CH3CH2I* → C2H5* + I* on Mo(110) already carrying 1.7 × 10¹⁴ C6H6/cm², 1.75 nm² surface supercell by rev-vdW-DF2 (remark: further bonds break past the saddle) -> stretched C-I bond length in the TS geometry (bond breaking) 2.67 angstrom, ν_imag of the transition state (magnitude, slab frozen) 29 cm^-1, q_Bader(ads) at the TS -0.45 e, ZPE difference between transition state and initial state -0.07 eV